| Crystal | Space group | Theory | Remark | Result |
|---|---|---|---|---|
| IrSi(101)/TeO$_3$(0001) interface | - | r2SCAN+rVV10 with HSE06 band edges | this method failed a lab check: a barrier's change between two metals on one substrate | hole Schottky barrier 3.49 eV |
| SrSn(010)/KN$_3$(101) interface | - | r2SCAN+rVV10 with HSE06 band edges | this method failed a lab check: a barrier's change between two metals on one substrate | electron Schottky barrier 1.38 eV; hole Schottky barrier 4.14 eV |
| NaF(100) with a BaGeF$_6$(10$\bar{1}$0) overlayer | - | r2SCAN+rVV10 | - | separation work 0.320 J/m2; shortest nearest-neighbor distance across the interface 2.17 Å; interface dipole Δ 0.997 eV |
| MgO(100) with a SnTe(100) overlayer | - | r2SCAN+rVV10 | - | separation work 0.412 J/m2; shortest nearest-neighbor distance across the interface 3.10 Å; interface dipole Δ 0.395 eV |
| Mg$_2$ZnO$_3$ | Immm | DFT-r2SCAN | - | mass per unit volume 4.75 g/cc; signed distance to the hull of all other phases (positive above) 30 meV/atom; E$_{coh}$ 4.73 eV/atom |
| P21/c La2SiO5(010) on Fm-3m SrSe(100) | - | r2SCAN+rVV10 | - | separation work 0.635 J/m2; shortest nearest-neighbor distance across the interface 2.41 Å; interface dipole Δ -0.495 eV |
| Bi(0001) on SnO2(110) (rutile structure) | - | r2SCAN+rVV10 with HSE06 band edges | - | electron Schottky barrier -0.474 eV |
| Immm Rb2PtS2(011) on P63/mmc MoTe2(0001) | - | r2SCAN+rVV10 | - | separation work 0.357 J/m2; shortest nearest-neighbor distance across the interface 3.64 Å; interface dipole Δ -1.48 eV |